First-principles data

1. orthorhombic HFeS2 in Cmcm, #63, at 9 GPa: PBEsol (remark: doubtful) mean atomic volume 12.5 Å³ per atom
2. tetragonal Si2GeSn in P-4m2, #115, under biaxial strain of +1.2% in the (001) plane: GFN1-xTB (tight binding) mean atomic volume 25.2 Å³ per atom